With transition-state theory on RPBE, we obtain for a single Rh atom adsorbed on a two-monolayer pseudomorphic Rh film on Cu(111) (remark: not checked against measurements; the adatom is partly embedded, or the surface buckles under it; probably depends on the cell's size; the added element's arrangement is assumed; the prefactor is assumed, and may be tenfold off) a rate per path of hopping in the second easiest direction (25 °C) of 6.5e+10 s⁻¹ and a rate per path of hopping in the second easiest direction (100 °C) of 2e+11 s⁻¹.
With transition-state theory on rev-vdW-DF2 with r2SCAN+rVV10's prefactor, we obtain for one H atom adsorbed on bare NiSi(010) (Pnma, b < a and b < c) (remark: the same calculation in r2SCAN+rVV10 missed its lab check on barriers; probably depends on the cell's size; the thin slab distorts; the surface is metastable, as it has a lower form) a rate per path of hopping in the second easiest direction (25 °C) of 570 s⁻¹, a rate per path of hopping in the second easiest direction (100 °C) of 69000 s⁻¹, a rate per path of hopping in the second easiest direction (250 °C) of 1.7e+07 s⁻¹ and a rate per path of hopping in the second easiest direction (400 °C) of 3.6e+08 s⁻¹.
With transition-state theory on r2SCAN+rVV10, we obtain for a lone Ti ad-atom on Ag(110) (remark: this method missed its lab check on barriers; the adatom is metastable, as it's lower once it enters or rearranges the surface) a rate per path of hopping in the second easiest direction (25 °C) of 4.7e-10 s⁻¹, a rate per path of hopping in the second easiest direction (100 °C) of 1.2e-05 s⁻¹, a rate per path of hopping in the second easiest direction (250 °C) of 1.4 s⁻¹ and a rate per path of hopping in the second easiest direction (400 °C) of 850 s⁻¹.
With transition-state theory on PBEsol with r2SCAN+rVV10's prefactor, we obtain for a single Sn adatom on W(100) (remark: the same calculation in r2SCAN+rVV10 missed its lab check on barriers) a rate per path of hopping in the second easiest direction (25 °C) of 1.1e-13 s⁻¹, a rate per path of hopping in the second easiest direction (100 °C) of 1.5e-08 s⁻¹, a rate per path of hopping in the second easiest direction (250 °C) of 0.011 s⁻¹ and a rate per path of hopping in the second easiest direction (400 °C) of 19 s⁻¹.